[rev-vdW-DF2] CHCHC(O)CHCHCCH on Mo(110): net charge of the adsorbed species by Bader analysis = -2.80 e, adsorption-induced work function change at a coverage of one adsorbate per 1.12 nm² = -0.60 eV, upper end of the adsorbate's harmonic vibrational spectrum = 3068 cm^-1
[harmonic transition-state theory on RPBE//rev-vdW-DF2] reaction RhCp(CO)2* + O* → Rh(CO)2* + cyclo[CH(O)CHCHCHCH]* on Rh(111) (remark: only an estimate, as no saddle converged): log10(k_f/s⁻¹) at 200 °C, per site at unit coverages = -13.2, log10(k_f/s⁻¹) at 300 °C, per site at unit coverages = -8.7, log10(k_f/s⁻¹) at 400 °C, per site at unit coverages = -5.6, log10(k_rev/s⁻¹) at 300 °C, per site at unit coverages = -1.3
[r2SCAN+rVV10] Hf-doped SrTiO3 perovskite (1 Hf replacing Ti per 4 f.u.), (111) film at +2% biaxial strain, space group P1, pseudocubic axes a ≤ b ≤ c (remark: not checked against measurements; for one orientation of the dopants): lattice constant a = 3.973 Å, b lattice parameter = 3.977 Å, lattice constant c = 3.999 Å, unit-cell volume per formula unit (V/Z) = 63.16 Å3, average M–X–M angle between connected octahedra = 167.2 °, largest deviation of α, β or γ from 90° = 1.4 °
[RPBE on rescaled r2SCAN geometries] Al3Ru2 (I4/mmm), chlorine interstitial migration (remark: not checked against measurements; reaching this path from the most stable site may cost more): energy barrier to diffusion parallel to the (001) plane uncorrected for zero-point vibrations = 1.45 eV, E_m in the (001) plane (incl. r2SCAN ZPE) = 1.43 eV
[rev-vdW-DF2] OH-terminated α-cristobalite SiO2(101) with 4.9 single Si-OH groups per nm², band of the O-H stretch of hydrogen-bonded OH bonded to Si (the higher in wavenumber of 2 such; one mode per cell) at the reacting site after the step O-SiH2I* + H2O → O-SiH2(OH)* + HI (earlier: SiH2I2 binds at O-H and loses I as HI), 1.6 nm² cell (remark: the product may have lower forms): average bond length for the stretching mode = 0.985 Å
[transition-state theory with Eckart tunneling on ωB97M-V//ωB97X-D3(BJ)] the gas-phase ligand exchange RhCl3 + Zn(C2H5)2 → Rh(C2H5)Cl2 + Zn(C2H5)Cl (remark: not checked against measurements; a ground state's spin is unsure; overstated, as the saddle lies below the reactants; the pair may be trapped as a complex): log10 P_rxn (per collision, T = 100 °C, high-pressure limit) = -1.0, log10 P_rxn (per collision, T = 200 °C, high-pressure limit) = -1.9, log10 P_rxn (per collision, T = 300 °C, high-pressure limit) = -2.5, log10 P_rxn (per collision, T = 400 °C, high-pressure limit) = -2.9
[r2SCAN] hcp Ti, vacancy-mediated molybdenum diffusion on the titanium sublattice, path: the lowest for long-range travel (remark: a rival form or path lies close; the same calculation in PBEsol missed its lab check): pressure derivative of the migration barrier, dE_m/dP = -1.7 Å3, biaxial strain sensitivity of the activation energy for migration, (001) plane, tension positive = 52 meV/%, minimum strain derivative of the migration barrier over orientations, uniaxial stress along [100] (tensile strain positive) = 11 meV/%, largest (most positive) strain coefficient of the migration energy among orientations, under uniaxial tension along [100] = 27 meV/%
[CCSD(T)//PBE0-D3(BJ)] gas-phase reaction HfBr4 → HfBr3 + Br (remark: not checked against measurements): BDE_298 = 436.4 kJ/mol
[PBEsol] tetragonal (P42/nmc) phase of Hf0.5Zr0.5O2 doped with Zn on 3.12% of cation sites, with 1.56% of the O sites vacant for charge compensation, clamped to the polar phase's (001) plane at 0% biaxial strain, in its own lowest orientation, one quasi-random Zr16Hf15ZnO63 cell (remark: the same calculation in r2SCAN+rVV10 missed its lab check): orientationally averaged static dielectric constant, clamped cell = 62.9, clamped static out-of-plane κ for a fourfold axis lying in the film plane = 81.4, smallest principal component of the clamped static dielectric tensor = 20.1, intermediate principal clamped static permittivity ε^S = 77.0, largest principal low-frequency dielectric constant, clamped (fixed strain) = 91.5
[HSE06 on r2SCAN geometries] amorphous indium-zinc oxide (5:1 In:Zn), O atom (neighbours Zn at 1.94 Å (which has 4 O), Zn at 2.14 Å (5 O), In at 2.16 Å (6 O), In at 2.17 Å (4 O); 3.04 Å from the defect) at an O vacancy (charge +1; the missing O was bonded to 4 In; nearest metals In at 1.9 Å, In at 2.1 Å, In at 2.4 Å, In at 2.9 Å and In at 3.7 Å) (remark: a learned potential made the glass; it may ionize in a larger cell; this form is never the stable one in HSE06): s-like net spin within the atom's PAW radius = 0.006 electrons, α minus β p-electron population in the atom's PAW sphere = 0.053 electrons
[PBEsol] NZr (Fm-3m), in shear on (111) along [11-2], other stresses relaxed: shear component of the Cauchy stress at an imposed shear strain of 21% = 33.9 GPa, shear component of the Cauchy stress at an imposed shear strain of 24.5% = 37.2 GPa
[ωB97M-V/C-PCM//B3LYP-D4] aqueous cleavage of the Si-N bond of Si(NH2)2F-NHSiH3 (a cluster model of silicon nitride) by acetic acid, 3 further explicit waters, etchant at 1 mol/L, an alternative to the lowest path found, associative path (remark: this method missed its lab check; ωB97M-V's Si-N barriers are far below those from measured etch rates): Gibbs energy of activation at 25 °C taken as the largest increase from the reactants or any preceding minimum = 54.2 kJ/mol
[r2SCAN] amorphous InGaZnO4, Zn atom (bonded to 4 O; 3.74 Å from the defect) at an O vacancy holding one H (charge +1; as H on metal; the missing O was bonded to 1 In, 1 Ga and 1 Zn; nearest metals Ga at 1.8 Å, Zn at 2.1 Å, In at 2.4 Å, Zn at 3.0 Å and Ga at 3.5 Å) (remark: not checked against measurements; a learned potential made the glass; includes a lasting rearrangement of the glass; without the cell's charged background, about 0.2 eV higher per unit of positive charge; with the core hole its sign may differ): Zn 1s binding energy shift without final-state effects, relative to the Zn average in the defect-free film = 0.26 eV, initial-state ΔBE(Zn 1s) vs. the same atom without the defect = 0.25 eV
[r2SCAN] amorphous indium-zinc oxide (2:1 In:Zn), In atom (bonded to 6 O; 2.81 Å from the defect) at an O vacancy holding one H (charge -1; as H on metal; the missing O was bonded to 3 In and 1 Zn; nearest metals Zn at 1.8 Å, In at 1.8 Å, In at 2.2 Å, Zn at 2.9 Å and In at 3.2 Å) (remark: not checked against measurements; a learned potential made the glass; it may ionize in a larger cell; metals trap two of the electrons, and in HSE06 such forms are almost never as stable as charge +1; without the cell's charged background, about 0.2 eV higher per unit of positive charge; with the core hole its sign may differ): In 1s binding energy shift without final-state effects, relative to the In average in the defect-free film = -0.01 eV, initial-state ΔBE(In 1s) vs. the same atom without the defect = 0.02 eV
[r2SCAN+rVV10] single Ti atom on unsupported pristine single-layer graphene at 6% equibiaxial tensile strain, where it lands: Ti Bader charge = 1.26 e, shortest Ti–C distance d_min = 2.28 Å
[transition-state theory on RPBE//r2SCAN+rVV10] hydroxylated monoclinic HfO2(-111), with 2.3 terminal OH and 2.3 bridging OH per nm², reaction O-MoO2Cl* + H2O → O-MoO2(OH)* + HCl (co-reactant's ligand exchange; following O-H* + MoO2Cl2 → O-MoO2Cl* + HCl; the grafted Mo is bonded to two O of the surface), 1.31 nm² cell (remark: r2SCAN+rVV10 missed its lab check on barriers; a higher saddle may lie on the way; the barrier may be largely the molecule's release from another site): decadic logarithm of the rate per available site in 1/s, from the gas phase over the barrier, at 1 Torr and 300 °C = -4.2, decadic logarithm of the rate per available site in 1/s, from the gas phase over the barrier, at 1 Torr and 400 °C = -3.3, log10(k/s⁻¹) from the adsorbed state at 100 °C = -5.9, log10(k/s⁻¹) from the adsorbed state at 200 °C = -1.9, log10(k/s⁻¹) from the adsorbed state at 300 °C = 0.8, log10(k/s⁻¹) from the adsorbed state at 400 °C = 2.7
[r2SCAN-D4/SMD//B3LYP-D4] breaking of the silicon-silicon bond in SiH(SiH3)(OH)-SiH3 (a molecular model of silicon) by the F⁻ ion in water, 3 further explicit waters, etchant at 1 mol/L, associative path (remark: this method missed its lab check; rough, as its top isn't a saddle): Gibbs energy of activation at 25 °C taken as the largest increase from the reactants or any preceding minimum = 56.3 kJ/mol, log10(k_Eyring/s⁻¹) per bond at 25 °C with 1 mol/L etchant = 2.9
[a collision-limit estimate on PBE0-D3(BJ)] gas-phase reaction [Al(NEtMe)3]2 → 2 Al(NEtMe)3 (remark: not checked against measurements): log10 k_∞ (s⁻¹), upper bound, 200 °C = -0.4, log10 k_∞ (s⁻¹), upper bound, 300 °C = 3.5, log10 k_∞ (s⁻¹), upper bound, 400 °C = 6.2
[r2SCAN] a-InGaZnO (In:Ga:Zn = 2:1:2) with one O atom replaced by Cl, charge +1, as a chloride ion, with Cl bonded to Ga at 2.20 Å, In at 2.69 Å, Zn at 2.79 Å (remark: a learned potential made the glass): highest harmonic vibrational frequency of the defect atoms (host fixed) = 325 cm^-1, net atomic charge of that Cl from Bader analysis = -0.63 e
[ωB97M-V/C-PCM//B3LYP-D4] OH⁻ attack on a Ti(OH)3-OTi(OH)3 cluster representing TiO2 with Ti–O bond rupture in aqueous medium, 3 further explicit waters, etchant at 1 mol/L, hydrolysis (remark: this method missed its lab check; includes the metal's uptake of water; the metal may hold too few waters; forms with a further bridge, which can be much lower, were left out): complexation free energy at 25 °C (reactant complex minus separated reactants) = -50.6 kJ/mol, G(TS) − ΣG(isolated reactants) for Ti–O bond cleavage at 25 °C = -16.6 kJ/mol, free energy of the product complex with respect to the isolated reactants at 25 °C = -27.1 kJ/mol
[transition-state theory on rev-vdW-DF2//r2SCAN+rVV10] bare Cu(111), reaction SiH3(NiPr2) → SiH2(NiPr2)* + H* (SiH3(NiPr2) = (diisopropylamino)silane) at a full inhibitor layer of butanethiol (bound by BuSH → C4H9S* + ½ H2; 6.1 per nm²), less one molecule per cell,, 1.48 nm² cell, gas at 10 Pa (remark: not checked against measurements; assumes that the H is carried off; with estimated vibrations): base-10 logarithm of the per-site net rate in s⁻¹ at 150 °C, assuming no competing reactions = -23.3, base-10 logarithm of the per-site net rate in s⁻¹ at 250 °C, assuming no competing reactions = -19.1, base-10 logarithm of the per-site net rate in s⁻¹ at 350 °C, assuming no competing reactions = -16.2
[r2SCAN] amorphous In-Ga-Zn oxide (In:Ga:Zn = 2:2:1), O atom (bonded to 2 In and 1 Ga; 3.91 Å from the defect) at interstitial H (charge +1; as a hydroxyl; nearest metals Ga at 2.3 Å, Ga at 2.5 Å, Ga at 2.6 Å, In at 2.7 Å and In at 3.5 Å) (remark: such values missed their lab check; a learned potential made the glass; includes a lasting rearrangement of the glass): ¹⁷O quadrupole coupling constant (C_Q) = 5.43 MHz, EFG asymmetry parameter η = 0.38
[rev-vdW-DF2 on r2SCAN+rVV10 geometries] low-k organosilicate glass (SiCOH) with a 1:3 CH3:Si ratio (Si30C10O55H30 supercell), one Xe atom (remark: not checked against measurements; the glass is a bond-switching model): energy of solution at the energetically preferred site (w.r.t. the free gas, negative means bound, median of 5 model cells) = -0.24 eV
[rev-vdW-DF2] substitutional defect Cr_Mo in an unsupported 2H-MoS2 sheet one monolayer thick (remark: a lower bound, as the guest's own compounds aren't counted; not checked against measurements): formation energy in charge state 0, Mo-rich conditions, with Cr in equilibrium with bcc Cr = 0.77 eV, formation energy in charge state 0, S-rich conditions, with Cr in equilibrium with bcc Cr = -1.91 eV
[optB88-vdW//rev-vdW-DF2] the reaction OSiO* → SiO* + O* on Ni/Si-terminated NiSi(111) (remark: the same calculation in rev-vdW-DF2 missed its lab check; the barrier may be too low, as DFT didn't follow the whole path): intrinsic activation energy of the surface step, from the adsorbed reactant = 0.45 eV
[HSE06 on r2SCAN+rVV10 geometries] wurtzite GaN with 66.7% Sc on the cation sublattice, stress-free, one quasi-random Sc32Ga16N48 cell, lowest unconstrained path found for polarization reversal in 48 formula units (remark: not checked against measurements): polarisation switching barrier = 6.9 meV per formula unit
[r2SCAN+rVV10] OH on the bare nickel (111) surface, coverage 1.20 per nm², intact: length of the shortest adsorbate-to-surface O-Ni bond = 1.95 Å, largest Δd(O-H) on adsorption = -0.011 Å
[rev-vdW-DF2//r2SCAN+rVV10] SiH4 on 4H-polytype SiC(0001) whose top Si atoms each carry one OH, coverage 1.02 per nm², intact (remark: not checked against measurements; an idealized termination): adsorption energy, defined as E(adsorbate/surface) − E(surface) − E(free adsorbate) = -0.18 eV
[HSE06 (partly with r2SCAN force constants) + T-matrix and Boltzmann transport] GaP, fluorine replacing phosphorus, charge +2, F relaxed off the site, no free-carrier scattering, 1e20 defects/cm³ (remark: the same calculation in r2SCAN missed its lab check on dopants that give free carriers; the defect's scattering is probably a little low): average rate of phonon scattering by defects at 0.5 THz = 0.064 ns⁻¹, average rate of phonon scattering by defects at 1 THz = 1.3 ns⁻¹, average rate of phonon scattering by defects at 1.5 THz = 9.8 ns⁻¹, average rate of phonon scattering by defects at 2 THz = 56 ns⁻¹, average rate of phonon scattering by defects at 3 THz = 78 ns⁻¹
[HSE06] threefold-coordinated Si atom (Si_3≡Si•) near the interface of HfO2/SiO2 on Si(001), 0.6 Å into the Si from interface 1, the upper (001) face of Si against SiO2 (remark: one site in one model; one charge is only metastable; this method failed its lab check): +1/0 trap level above the silicon valence band edge = -0.01 eV, trap depth below the Si conduction band, +1/0 transition = 1.14 eV, (+1/0) charge transition level above the a-SiO2 VBM = 3.95 eV, E_C − E_t (+1/0, a-SiO2) = 3.53 eV, (+1/0) charge transition level above the a-HfO2 VBM = 3.19 eV, E_C − E_t (+1/0, a-HfO2) = 2.37 eV
[transition-state theory on r2SCAN+rVV10 with PBEsol's prefactor] isolated Mo adatom on Ru(0001) with 25% In in the top layer (remark: not checked against measurements; the slab's magnetism may be an artefact; the added element's arrangement is assumed): jump rate per path along the easiest diffusion direction at 25 °C = 5.1e-21 s⁻¹, jump rate per path along the easiest diffusion direction at 100 °C = 2e-14 s⁻¹, jump rate per path along the easiest diffusion direction at 250 °C = 6.9e-07 s⁻¹, jump rate per path along the easiest diffusion direction at 400 °C = 0.010 s⁻¹
[PBE0-D3(BJ)] gas-phase reaction CuCl(PMe3) → CuCl + PMe3: reactant Cu-P distance to the leaving group = 2.143 Å, total bond order to the leaving ligand (Wiberg-Mayer analysis) = 0.52, relaxed bond force constant k_relaxed for the bond that dissociates = 169 N/m, QTAIM charge of the leaving ligand in the reactant = 0.28 e, ΔE_elec for dissociation into unrelaxed fragments = 236 kJ/mol